First-principles data

Calculations on the gold-fluorine pair ($\mathrm{Au_{Si}}$–$\mathrm{F_{i}}$) in Si (charge +1, spin 1/2, about Cs symmetry, nucleus: Si with 3 Si at 2.33 to 2.36 Å and 1 Au at 2.44 Å, 4.18 Å from the atom with the most spin, mean of 2 alike) with DD-PBE0 on HSE06 geometries (remark: rough, as it's sensitive to the k-mesh; the isotropic part lacks core polarization) yield a ²⁹Si isotropic hyperfine coupling constant of -18.2 MHz and an anisotropic HF interaction constant b for ²⁹Si (defined by A∥ = a + 2b) of -8.46 MHz.